Simulation summary

* polar orthorhombic (Pca21) Hf0.5Zr0.5O2 with La on 12.5% of the cation sites and F on 6.25% of the anion sites, stress-free, one quasi-random Hf14Zr14La4O60F4 cell: DFT-PBEsol mean static relative permittivity at constant strain 25.4, ε11^S (static, a = long axis) 21.8, b-axis static k value at fixed strain 26.6, clamped static relative permittivity along the polar axis c 27.8
* CH3O(ads) on I-precovered Mo(110) with an I areal density of 6.2 × 10^14 cm⁻², 1.12 nm² surface supercell: rev-vdW-DF2 (remark: this method missed its lab check on clean surfaces) ΔEf (vs. CH4(g), H2O(g), H2(g)) -0.12 eV, adsorption energy relative to that on the clean surface (positive = destabilized) 0.41 eV
* gas-phase abstraction Ru(CH2CHCH2)2(cod) + H → Ru(cyclo[CH2CH2CHCHCH2CHCHCH])(CH2CHCH2)2 + H2, cod: 1,5-cyclooctadiene: PBE0-D3(BJ)//ωB97X-D3(BJ) (remark: the same calculation in ωB97M-V missed its lab check on transition metals' reaction enthalpies) ΔHr(T = 298 K) -24.5 kJ mol⁻¹
* Mg-Hf co-doped wurtzite AlN with 16.7% Mg and 16.7% Hf on the cation sites, (0001) film under -3% biaxial strain, one quasirandom Al32Mg8Hf8N48 supercell, lowest of the unconstrained polarization-reversal paths found, 48 f.u. reversed: r2SCAN+rVV10 (remark: not checked against measurements) polarization switching barrier 68.3 meV per formula unit